Relaxed structures from a DFT study of Mg on Si's site at the perfect 60° dislocation in Si (Fd-3m)

They can include metastable forms and reference structures, such as a clean host or a free molecule. Learned potentials proposed many of the starting structures, and made any amorphous part.

The defect in the dipole's cell (MgSi575, net moment 0.6 μB), relaxed in r2SCAN:
576
Lattice="18.2425 -18.9558 -1.0481 21.6862 18.9558 0.6063 0 0 15.3992" pbc="T T T"
Si 23.815 -0.402 -0.193
Si 25.943 0.473 -0.196
Si 17.619 -2.761 -0.065
Si 19.828 -16.2 0.011
Si 22.111 -15.402 0.022
Si 20.044 -6.725 0.049
Si 22.254 -5.929 0.046
Si 15.469 -3.598 0.003
Si 22.07 -3.563 -0.03
Si 24.269 -2.746 -0.01
Si 15.48 -15.434 0.063
Si 15.635 -13.083 0.134
Si 22.275 -13.034 0.071
Si 17.84 -12.252 0.087
Si 24.548 -12.271 0.111
Si 17.887 -9.893 0.106
Si 24.594 -9.876 0.107
Si 20.098 -9.089 0.081
Si 13.498 -6.835 0.143
Si 26.842 -6.65 0.116
Si 15.639 -5.951 0.084
Si 29.102 -3.319 0.112
Si 11.297 -3.179 0.138
Si 13.538 -9.152 0.173
Si 26.851 -9.077 0.165
Si 29.103 -5.776 0.17
Si 11.339 -9.883 0.342
Si 31.567 -2.638 0.332
Si 10.893 -0.931 0.327
Si 32.239 -0.325 0.441
Si 9.129 -6.142 0.479
Si 38.812 -0.422 0.518
Si 34.513 0.397 0.515
Si 6.914 -6.785 0.604
Si 9.145 -3.858 0.587
Si 34.947 2.732 0.727
Si 4.998 -2.745 0.756
Si 30.794 3.84 0.889
Si 33.023 6.768 0.878
Si 5.44 -0.41 0.969
Si 7.712 0.311 1.037
Si 1.157 0.413 0.977
Si 30.808 6.125 1.002
Si 29.052 0.903 1.133
Si 8.402 2.619 1.133
Si 28.597 9.865 1.139
Si 28.64 3.151 1.331
Si 10.842 3.289 1.342
Si 10.841 5.74 1.298
Si 26.438 6.815 1.334
Si 13.095 9.033 1.33
Si 26.398 9.133 1.307
Si 24.305 13.068 1.349
Si 17.673 5.914 1.434
Si 24.29 5.946 1.398
Si 13.1 6.618 1.371
Si 19.885 6.711 1.432
Si 19.834 9.075 1.403
Si 15.345 9.859 1.38
Si 22.045 9.883 1.375
Si 22.097 12.242 1.396
Si 15.392 12.256 1.371
Si 17.671 13.02 1.418
Si 24.467 15.42 1.421
Si 15.619 2.725 1.494
Si 22.304 2.748 1.54
Si 17.826 3.548 1.513
Si 24.452 3.595 1.478
Si 17.881 15.387 1.486
Si 20.151 16.188 1.489
Si 13.971 -0.456 1.671
Si 20.532 -0.412 1.722
Si 27.181 -0.293 1.734
Si 16.109 0.389 1.659
Si 22.711 0.405 1.727
Si 18.757 -15.4 1.945
Si 18.739 -3.57 1.88
Si 25.536 -3.501 1.928
Si 14.368 -2.806 1.92
Si 20.92 -2.761 1.872
Si 16.521 -16.238 1.969
Si 18.929 -13.039 2.002
Si 21.168 -12.238 1.996
Si 21.219 -9.87 2.005
Si 16.792 -9.1 2.036
Si 23.457 -9.081 2.022
Si 16.734 -6.746 2.01
Si 23.418 -6.7 1.983
Si 18.918 -5.931 1.965
Si 25.655 -5.886 2.019
Si 12.358 -3.909 2.043
Si 27.782 -2.611 1.978
Si 14.573 -12.265 2.066
Si 14.609 -9.928 2.095
Si 27.975 -9.919 2.112
Si 30.227 -6.617 2.136
Si 12.434 -6.191 2.12
Si 32.52 -5.88 2.245
Si 10.235 -9.164 2.304
Si 32.642 -3.492 2.284
Si 34.997 -2.763 2.349
Si 31.172 0.704 2.263
Si 10.229 -6.865 2.366
Si 35.506 -0.43 2.439
Si 8.131 -2.95 2.546
Si 37.775 0.38 2.456
Si 5.868 -5.964 2.551
Si 5.947 -3.638 2.649
Si 33.951 3.611 2.668
Si 10.848 -0.898 2.772
Si 31.747 2.931 2.758
Si 34.053 5.941 2.775
Si 2.201 -0.396 2.902
Si 4.486 0.407 2.938
Si 8.571 -0.668 2.957
Si 4.958 2.744 2.995
Si 29.715 6.826 2.975
Si 29.696 9.128 3.037
Si 7.302 3.467 3.06
Si 7.422 5.858 3.094
Si 27.55 6.042 3.241
Si 9.71 6.601 3.199
Si 11.965 9.901 3.223
Si 25.31 9.934 3.225
Si 12.149 2.624 3.322
Si 14.288 5.868 3.314
Si 16.52 6.691 3.348
Si 23.183 6.74 3.315
Si 16.482 9.072 3.314
Si 23.133 9.091 3.293
Si 18.721 9.859 3.33
Si 18.776 12.227 3.341
Si 25.348 12.26 3.26
Si 21.017 13.03 3.334
Si 25.557 2.797 3.411
Si 14.397 3.488 3.388
Si 21.169 3.558 3.444
Si 27.65 3.716 3.364
Si 21.002 5.918 3.362
Si 21.213 15.39 3.402
Si 23.451 16.22 3.378
Si 12.689 0.306 3.501
Si 18.985 2.749 3.459
Si 17.213 -0.424 3.624
Si 19.376 0.402 3.616
Si 23.924 -0.391 3.673
Si 26.095 0.485 3.67
Si 15.473 -3.604 3.847
Si 22.103 -3.554 3.808
Si 17.616 -2.768 3.789
Si 24.323 -2.74 3.829
Si 19.824 -16.196 3.86
Si 15.463 -15.434 3.899
Si 22.106 -15.394 3.87
Si 22.273 -13.028 3.92
Si 17.839 -12.254 3.935
Si 20.1 -9.086 3.929
Si 20.048 -6.72 3.894
Si 15.636 -5.958 3.939
Si 22.262 -5.923 3.895
Si 11.22 -2.998 3.852
Si 15.628 -13.08 3.972
Si 24.546 -12.264 3.959
Si 17.888 -9.892 3.954
Si 24.594 -9.871 3.957
Si 26.85 -9.073 4.017
Si 13.509 -6.876 4.048
Si 26.838 -6.647 3.972
Si 29.092 -5.762 4.038
Si 29.079 -3.312 3.975
Si 13.541 -9.186 4.052
Si 11.335 -9.908 4.197
Si 31.509 -2.644 4.196
Si 32.059 -0.307 4.21
Si 9.138 -6.096 4.317
Si 34.405 0.405 4.327
Si 6.925 -6.758 4.446
Si 9.138 -3.799 4.413
Si 38.811 -0.429 4.368
Si 5.031 -2.746 4.622
Si 34.92 2.731 4.561
Si 33.012 6.739 4.735
Si 1.139 0.418 4.818
Si 30.799 3.779 4.766
Si 5.546 -0.421 4.858
Si 30.798 6.077 4.863
Si 7.887 0.292 4.975
Si 8.437 2.628 4.994
Si 28.6 9.89 4.983
Si 26.426 6.854 5.13
Si 26.395 9.165 5.128
Si 10.859 3.3 5.2
Si 10.848 5.751 5.152
Si 24.289 5.956 5.231
Si 13.099 6.638 5.214
Si 13.086 9.066 5.172
Si 15.343 9.864 5.23
Si 22.048 9.88 5.229
Si 22.102 12.24 5.25
Si 15.388 12.258 5.231
Si 24.313 13.063 5.21
Si 15.611 2.719 5.342
Si 28.715 2.975 5.324
Si 24.437 3.607 5.309
Si 17.671 5.909 5.286
Si 19.885 6.706 5.285
Si 19.837 9.071 5.254
Si 17.665 13.018 5.267
Si 17.838 15.385 5.319
Si 24.494 15.417 5.284
Si 20.124 16.185 5.326
Si 22.295 2.754 5.378
Si 17.824 3.541 5.365
Si 13.84 -0.503 5.494
Si 20.538 -0.412 5.546
Si 16.008 0.373 5.495
Si 22.702 0.409 5.537
Si 18.741 -3.574 5.721
Si 20.919 -2.761 5.701
Si 27.24 -0.316 5.672
Si 16.505 -16.234 5.811
Si 18.748 -15.403 5.793
Si 21.165 -12.241 5.847
Si 23.415 -6.703 5.836
Si 18.926 -5.932 5.815
Si 12.286 -3.741 5.808
Si 25.532 -3.506 5.794
Si 14.371 -2.811 5.76
Si 18.925 -13.042 5.852
Si 14.59 -12.278 5.922
Si 21.217 -9.872 5.856
Si 16.798 -9.098 5.885
Si 23.456 -9.084 5.874
Si 16.743 -6.743 5.86
Si 12.386 -6.065 5.936
Si 25.651 -5.89 5.879
Si 27.785 -2.639 5.857
Si 14.627 -9.952 5.954
Si 27.975 -9.913 5.965
Si 30.221 -6.601 6.007
Si 10.239 -9.146 6.144
Si 32.515 -5.867 6.101
Si 32.631 -3.475 6.146
Si 10.22 -6.844 6.205
Si 34.989 -2.757 6.197
Si 31.369 0.648 6.228
Si 35.462 -0.419 6.253
Si 37.752 0.384 6.287
Si 5.885 -5.959 6.407
Si 8.193 -2.95 6.422
Si 29.089 0.877 6.41
Si 5.991 -3.63 6.515
Si 33.995 3.619 6.532
Si 31.808 2.931 6.634
Si 34.07 5.945 6.63
Si 2.182 -0.393 6.726
Si 4.447 0.419 6.744
Si 4.957 2.75 6.835
Si 29.707 6.848 6.814
Si 8.773 -0.725 6.915
Si 7.303 3.482 6.899
Si 7.421 5.869 6.939
Si 29.7 9.147 6.876
Si 9.71 6.609 7.047
Si 27.573 3.888 7.131
Si 27.502 6.17 7.059
Si 23.141 9.086 7.146
Si 11.964 9.912 7.079
Si 25.327 9.909 7.086
Si 25.366 12.246 7.116
Si 12.152 2.593 7.18
Si 25.537 2.827 7.232
Si 14.394 3.479 7.235
Si 14.284 5.862 7.156
Si 21.012 5.915 7.213
Si 16.515 6.688 7.197
Si 23.197 6.733 7.168
Si 16.478 9.07 7.163
Si 18.717 9.857 7.176
Si 18.771 12.225 7.188
Si 21.011 13.027 7.18
Si 21.203 15.387 7.232
Si 23.436 16.225 7.21
Si 18.992 2.748 7.309
Si 21.178 3.555 7.296
Si 17.216 -0.42 7.441
Si 12.752 0.28 7.423
Si 19.391 0.4 7.447
Si 23.804 -0.399 7.501
Si 25.922 0.497 7.461
Si 22.067 -3.561 7.643
Si 17.62 -2.763 7.632
Si 19.828 -16.2 7.706
Si 22.111 -15.401 7.719
Si 20.045 -6.725 7.747
Si 22.256 -5.926 7.747
Si 15.47 -3.598 7.702
Si 24.262 -2.745 7.661
Si 15.478 -15.435 7.763
Si 15.634 -13.084 7.833
Si 22.275 -13.033 7.77
Si 17.84 -12.253 7.786
Si 24.548 -12.269 7.811
Si 17.887 -9.893 7.804
Si 24.595 -9.874 7.809
Si 20.098 -9.089 7.78
Si 13.498 -6.835 7.843
Si 26.84 -6.645 7.83
Si 15.639 -5.951 7.783
Si 11.298 -3.178 7.84
Si 13.538 -9.152 7.872
Si 26.851 -9.073 7.872
Si 29.09 -5.752 7.921
Si 29.057 -3.288 7.871
Si 11.339 -9.883 8.041
Si 10.894 -0.931 8.029
Si 31.539 -2.637 8.088
Si 9.129 -6.142 8.18
Si 38.812 -0.423 8.206
Si 32.227 -0.326 8.154
Si 34.505 0.395 8.222
Si 6.914 -6.785 8.304
Si 9.146 -3.857 8.29
Si 34.944 2.73 8.429
Si 4.999 -2.745 8.454
Si 30.793 3.84 8.592
Si 33.023 6.768 8.577
Si 5.441 -0.41 8.666
Si 7.714 0.311 8.736
Si 1.157 0.413 8.668
Si 30.808 6.124 8.701
Si 8.402 2.62 8.832
Si 28.597 9.866 8.839
Si 29.037 0.899 8.86
Si 28.641 3.15 9.035
Si 10.842 3.29 9.04
Si 10.842 5.742 8.995
Si 26.437 6.816 9.036
Si 13.091 9.043 9.011
Si 26.398 9.134 9.008
Si 24.305 13.067 9.047
Si 17.674 5.913 9.133
Si 24.291 5.942 9.095
Si 13.098 6.623 9.055
Si 19.886 6.71 9.13
Si 19.835 9.074 9.101
Si 15.342 9.865 9.077
Si 22.046 9.88 9.075
Si 22.098 12.24 9.095
Si 15.384 12.264 9.087
Si 17.666 13.021 9.113
Si 24.468 15.419 9.118
Si 15.621 2.724 9.193
Si 22.303 2.75 9.238
Si 17.829 3.547 9.213
Si 24.452 3.592 9.171
Si 17.87 15.389 9.151
Si 20.146 16.188 9.165
Si 13.974 -0.456 9.371
Si 20.529 -0.412 9.419
Si 27.107 -0.242 9.385
Si 16.113 0.387 9.359
Si 22.705 0.407 9.423
Si 18.761 -15.4 9.642
Si 18.744 -3.569 9.574
Si 25.479 -3.494 9.599
Si 14.372 -2.807 9.621
Si 20.925 -2.761 9.559
Si 27.618 -2.506 9.63
Si 16.528 -16.237 9.665
Si 18.93 -13.039 9.7
Si 21.167 -12.24 9.695
Si 21.218 -9.871 9.704
Si 16.794 -9.099 9.734
Si 23.455 -9.083 9.723
Si 16.735 -6.745 9.709
Si 23.423 -6.7 9.685
Si 18.919 -5.93 9.664
Si 25.656 -5.883 9.733
Si 12.361 -3.909 9.744
Si 14.574 -12.264 9.766
Si 14.61 -9.927 9.794
Si 27.976 -9.925 9.814
Si 12.435 -6.191 9.82
Si 30.222 -6.651 9.868
Si 10.235 -9.164 10.004
Si 32.512 -5.868 9.961
Si 32.707 -3.474 10.009
Si 35.035 -2.767 10.028
Si 31.173 0.694 9.987
Si 10.229 -6.865 10.066
Si 35.528 -0.428 10.135
Si 37.788 0.38 10.148
Si 8.129 -2.95 10.247
Si 5.867 -5.963 10.251
Si 5.944 -3.637 10.35
Si 33.952 3.611 10.371
Si 10.848 -0.897 10.473
Si 31.747 2.927 10.458
Si 34.053 5.941 10.474
Si 2.198 -0.397 10.597
Si 4.483 0.405 10.634
Si 8.571 -0.668 10.657
Si 4.955 2.742 10.693
Si 29.714 6.826 10.675
Si 29.696 9.128 10.736
Si 7.301 3.464 10.758
Si 7.42 5.854 10.792
Si 27.549 6.043 10.942
Si 9.709 6.598 10.896
Si 11.975 9.886 10.91
Si 25.308 9.935 10.926
Si 12.149 2.624 11.021
Si 14.286 5.873 11.005
Si 16.52 6.692 11.045
Si 23.186 6.734 11.018
Si 16.48 9.072 11.011
Si 23.134 9.087 10.995
Si 18.72 9.86 11.026
Si 18.775 12.23 11.036
Si 25.347 12.261 10.96
Si 21.016 13.03 11.03
Si 25.548 2.805 11.115
Si 14.397 3.492 11.082
Si 21.171 3.559 11.144
Si 27.646 3.717 11.065
Si 21.003 5.918 11.063
Si 21.204 15.391 11.088
Si 23.445 16.22 11.07
Si 12.69 0.307 11.2
Si 18.988 2.748 11.16
Si 17.216 -0.424 11.326
Si 19.38 0.401 11.318
Si 23.908 -0.388 11.372
Si 26.07 0.499 11.363
Si 15.48 -3.602 11.547
Si 22.088 -3.553 11.509
Si 17.626 -2.767 11.489
Si 24.295 -2.739 11.519
Si 19.822 -16.201 11.559
Si 15.487 -15.415 11.598
Si 22.101 -15.402 11.569
Si 22.265 -13.04 11.619
Si 17.847 -12.246 11.634
Si 20.102 -9.084 11.628
Si 20.049 -6.719 11.594
Si 15.638 -5.958 11.638
Si 22.261 -5.922 11.594
Mg 29.208 -3.239 11.614
Si 11.221 -2.998 11.552
Si 15.64 -13.067 11.672
Si 24.534 -12.283 11.658
Si 17.891 -9.888 11.653
Si 24.579 -9.899 11.655
Si 26.824 -9.105 11.717
Si 13.511 -6.875 11.747
Si 26.846 -6.7 11.672
Si 13.542 -9.185 11.751
Si 29.078 -5.863 11.772
Si 11.336 -9.908 11.897
Si 31.711 -2.562 11.945
Si 32.18 -0.268 11.916
Si 9.137 -6.096 12.017
Si 34.471 0.454 12.029
Si 6.924 -6.758 12.145
Si 9.137 -3.799 12.113
Si 38.816 -0.43 12.066
Si 5.022 -2.746 12.321
Si 34.956 2.761 12.262
Si 33.013 6.74 12.435
Si 1.14 0.415 12.516
Si 30.8 3.78 12.465
Si 5.541 -0.422 12.557
Si 30.799 6.077 12.563
Si 7.883 0.291 12.674
Si 8.435 2.626 12.693
Si 28.599 9.89 12.683
Si 26.425 6.856 12.83
Si 26.394 9.166 12.828
Si 10.857 3.298 12.899
Si 10.848 5.747 12.85
Si 24.29 5.951 12.939
Si 13.1 6.633 12.911
Si 13.089 9.054 12.868
Si 15.344 9.86 12.928
Si 22.046 9.881 12.927
Si 22.099 12.242 12.948
Si 15.396 12.253 12.928
Si 24.311 13.064 12.909
Si 15.61 2.724 13.041
Si 28.716 2.97 13.02
Si 24.44 3.599 13.024
Si 17.67 5.909 12.985
Si 19.884 6.708 12.984
Si 19.834 9.074 12.953
Si 17.67 13.017 12.965
Si 17.856 15.383 13.015
Si 24.482 15.419 12.982
Si 20.133 16.185 13.023
Si 22.295 2.756 13.083
Si 17.825 3.541 13.064
Si 13.841 -0.502 13.194
Si 16.008 0.376 13.195
Si 22.703 0.412 13.243
Si 20.54 -0.412 13.254
Si 18.747 -3.572 13.429
Si 20.927 -2.761 13.414
Si 27.218 -0.296 13.374
Si 16.513 -16.232 13.513
Si 18.753 -15.404 13.495
Si 21.164 -12.244 13.547
Si 23.412 -6.71 13.534
Si 18.927 -5.931 13.515
Si 12.289 -3.741 13.506
Si 25.471 -3.525 13.499
Si 14.374 -2.81 13.459
Si 18.925 -13.043 13.552
Si 14.593 -12.276 13.621
Si 21.214 -9.875 13.556
Si 16.8 -9.097 13.585
Si 23.451 -9.092 13.571
Si 16.744 -6.742 13.56
Si 12.386 -6.065 13.635
Si 25.648 -5.909 13.563
Si 14.628 -9.951 13.654
Si 27.977 -9.924 13.661
Si 30.237 -6.672 13.682
Si 27.628 -2.592 13.67
Si 10.239 -9.147 13.844
Si 32.521 -5.869 13.792
Si 32.742 -3.474 13.841
Si 10.221 -6.845 13.904
Si 35.052 -2.763 13.922
Si 31.393 0.653 13.912
Si 35.491 -0.416 13.954
Si 37.769 0.384 13.991
Si 5.884 -5.958 14.107
Si 8.189 -2.95 14.12
Si 29.104 0.86 14.083
Si 5.987 -3.629 14.214
Si 34.001 3.625 14.231
Si 31.812 2.934 14.333
Si 34.072 5.949 14.331
Si 2.177 -0.393 14.429
Si 4.444 0.417 14.446
Si 4.954 2.748 14.536
Si 29.707 6.846 14.513
Si 8.771 -0.725 14.614
Si 7.3 3.479 14.6
Si 7.418 5.863 14.638
Si 29.7 9.146 14.576
Si 9.708 6.602 14.748
Si 27.573 3.884 14.827
Si 27.502 6.167 14.757
Si 23.139 9.089 14.846
Si 11.98 9.874 14.796
Si 25.326 9.91 14.786
Si 25.364 12.248 14.816
Si 12.15 2.594 14.88
Si 14.392 3.482 14.936
Si 14.282 5.866 14.86
Si 21.01 5.917 14.914
Si 16.515 6.687 14.897
Si 23.195 6.736 14.869
Si 16.478 9.067 14.861
Si 18.716 9.858 14.877
Si 18.773 12.227 14.889
Si 21.012 13.029 14.881
Si 21.196 15.389 14.94
Si 23.43 16.225 14.915
Si 18.991 2.749 15.01
Si 25.543 2.814 14.956
Si 21.177 3.557 14.998
Si 17.215 -0.419 15.143
Si 12.751 0.281 15.122
Si 19.391 0.401 15.15
